Q: What does GFN1-xTB (tight binding) give for GeSi<sub>4</sub> in R3m (-0.75% biaxial strain in the (0001) plane)?
A: The average electron effective mass is 0.35 mₑ.

Q: What does DFT-r2SCAN give for In<sub>4</sub>PAs<sub>3</sub> in Cm?
A: The average electron effective mass is 0.03 mₑ.

Task: estimate the DFT-r2SCAN result for CuAsF<sub>4</sub> in R-3m.
Answer: average electron effective mass 1.24 mₑ

Q: What does TPSS give for monoclinic InGaAl4N6 in No. 8 (-3% isotropic strain within the (010) plane)?
A: The average electron effective mass is 0.25 mₑ.

Task: estimate the DFT-r2SCAN result for Pb<sub>4</sub>SSe<sub>3</sub> in Imma.
Answer: average electron effective mass 0.16 mₑ

Task: estimate the rSCAN result for a two-dimensional structure of ZrSn<sub>3</sub>S<sub>8</sub> (-1.2% biaxial strain in its plane).
Answer: average electron effective mass 0.35 mₑ

Q: What does PBE+D3(BJ) give for AlB5As6 in P-6m2?
A: The average electron effective mass is 0.30 mₑ.

Q: What does DFT-r2SCAN give for MgZnO<sub>2</sub> in Pmmn (+3.6% uniaxial strain along [001])?
A: The average electron effective mass is 0.29 mₑ.

Q: What does GLLB-SC give for ZrSiC<sub>2</sub> in P6<sub>3</sub>mc?
A: The average electron effective mass is 0.32 mₑ.

Q: What does DFT-r2SCAN give for a two-dimensional structure of MgH<sub>2</sub>O<sub>2</sub>?
A: The average electron effective mass is 0.77 mₑ.

Q: What does DFT-r2SCAN give for cubic BTO in Pm-3m (-3.6% uniaxial strain along [110], other dimensions held)?
A: The average electron effective mass is 0.61 mₑ.
In the lab, unstrained BaTiO3 (phase not stated) shows an electron mass of 10 m_e (smallest effective mass, slightly oxygen-deficient).

Task: estimate the DFT-PBE result for PbZnSSe in P3m1 (at 6 GPa).
Answer: average electron effective mass 0.66 mₑ